Sr-Ca-Mg compound Sr₂CaMg₃ (space group P4/mmm), (110) face, 8.6 Å thick film by HSE → work function 2.93 eV
RuSn2 (space group I4/mcm), (100) surface, 9.5 Å film by GGA-PBEsol → work function 4.34 eV
Ba-Rh-Zn compound BaRh₂Zn₂ (space group I4/mmm), (100) face, 9.0 Å thick film by HSE → work function 3.50 eV
Hf-Cu compound HfCu₂ (space group I4/mmm), (110) face, 11.5 Å thick film by r²SCAN → work function 4.38 eV
Mg2Pd3Sb (space group P-3m1), (11-20) surface, 9.1 Å film by r2SCAN+D3(BJ) → work function 4.13 eV
Pt-Pd-Zn compound Pt₂Pd₃Zn₂, (100) slab, thickness: approx. 13 Å, indexing: ordered cell, substitution: Cu for outermost Pd by r²SCAN → work function 4.67 eV
Co-Pd-Ni compound CoPd₂Ni (space group R3m), (11-20) face, 5.3 Å thick film by r²SCAN → work function 4.52 eV
Mn3Si (space group Fm-3m), (110) surface, 7.9 Å film by DFT-LDA → work function 5.15 eV
Yb-Pb compound YbPb₃, (111) slab, about 8 Å thick, with indium in place of the outermost lead by GGA-PBEsol → work function 3.72 eV
V2S (space group P4/nmm), sheet, 1 layer by rVV10 → work function 4.51 eV
ordered In₀.₂Al₀.₈Sb (space group I-4), (100) face, 4.9 Å thick film by GGA-PBEsol (remark: doubtful) → work function 4.58 eV
neptunium palladium silicide (NpPd₂Si₂) (space group I4/mmm), (100) face, 4.0 Å thick film by HSE (remark: not the ground state) → work function 4.24 eV
strontium sulfide (Sr₄S₃) (space group R-3m), (10-11) face, 10.9 Å thick film by DFT-LDA → work function 3.51 eV
Ca-Ru-Sn compound CaRuSn, (100) slab, slab thickness of about 9 Å, surface indexed in the ordered cell by HSE → work function 3.54 eV
Ti2NbCo, (110) film, about 8 Å thick (on the ordered crystal's own axes) by GGA-PBEsol → work function 4.19 eV
palladium nickel antimonide (PdNiSb) (space group F-43m), (110) face, 4.1 Å thick film by TM → work function 4.68 eV
InGa4Al (space group C2/m), (100) surface, 13.5 Å film by HSE → work function 3.98 eV
V-Mo compound V₃Mo (space group Cmcm), (010) face, 4.2 Å thick film by r2SCAN+SOC → work function 4.54 eV
palladium nickel telluride (Pd₂NiTe₆) (space group C2/m), (010) face, 4.0 Å thick film by GGA-PBEsol → work function 4.84 eV
La3AuAl3Si2 (space group P-62m), (10-10) surface, 6.2 Å film by mBEEF → work function 2.57 eV
Au-Cu compound AuCu₃ (space group Pmmm), (110) face, 4.3 Å thick film by HSE → work function 4.90 eV
lithium nickel silicide (LiNi₂Si) (space group Fm-3m), (110) face, 9.7 Å thick film by optB88-vdW → work function 3.97 eV
Ag3MnF7, (010) film, about 11 Å thick (on the ordered crystal's own axes), with Cu for the outermost Ag by GGA-PBEsol → work function 5.97 eV
Ti₃SiO (space group Cmcm), (110) face, 6.0 Å thick film by DFT-LDA → work function 3.24 eV